First-principles data

[B2GP-PLYP-D3(BJ)//ωB97X-D3(BJ)] the gas-phase ion-pair formation e⁻ + SnCl2(NMe2)2 → SnCl2(NMe2)⁻ + NMe2⁺ + e⁻ (remark: not checked against measurements; a ground state's spin is unsure; the ion is taken intact, though it has a lower isomer): 0 K thermochemical limit for the reaction = 7.86 eV
[B2GP-PLYP-D3(BJ)//ωB97X-D3(BJ)] gas-phase dissociative electron attachment e⁻ + MoCl4(OEt) → MoCl3(OEt) + Cl⁻ (remark: not checked against measurements): 0 K thermochemical limit for the reaction = -0.95 eV